First-principles data

TiMgTeO₆ (space group P312)
functional: PBEsol
mass per unit volume: 4.861 g/cc
average nearest-neighbor distance ⟨d_NN⟩: 1.965 Å
lattice parameter a: 5.075 Å
lattice parameter c: 4.531 Å
Ti-site bond length averaged over the 6 nearest neighbours: 1.960 Å

Pb₂Ag₂Se₃ (space group C2/m)
functional: HSE06
calculated lowest direct band-gap energy E_dir: 1.207 eV

MoV₃ (space group Fm-3m)
functional: r2SCAN
density of electronic states g(E) within roughly 0.2 eV on either side of the Fermi level: 1.400 states/eV per atom
average Fermi velocity: 4.268 10⁵ m/s
unscreened plasma energy averaged over polarisation directions: 7.846 eV
mean ρ_0 × λ over crystal directions: 4.213 10⁻¹⁶ Ω m²

CoPt2Pd (space group P-1)
functional: LDA
density of electronic states g(E) within roughly 0.4 eV on either side of the Fermi level: 1.340 states/eV per atom
electron spin polarization in an energy window around E_F: -47.93 %
maximum site-projected spin moment: 1.950 Bohr magnetons

ordered Ba₀.₅Ca₀.₅PdAl₂ (space group Amm2)
functional: PBEsol
formation enthalpy: -0.60 eV per atom

IrPd3 (space group Pm-3m)
functional: PBEsol
θ_D^el: 353.1 K

Ca3ZnO4 (space group Pm)
functional: MACE-MPA-0 (machine-learned potential)
polycrystalline shear modulus in the Voigt-Reuss-Hill approximation: 31.46 GPa
VRH Young's modulus: 83.41 GPa
Voigt-Reuss-Hill Poisson ratio ν_VRH: 0.326
v_L (polycrystal): 6.066 km s⁻¹
v_t (polycrystal): 3.085 km s⁻¹
θ_D^el: 411.3 K

Pb₂Mn (space group I4/mcm), +4.5% shear deformation between [110] and [001]
functional: LDA
calculated E_g: 0.00 eV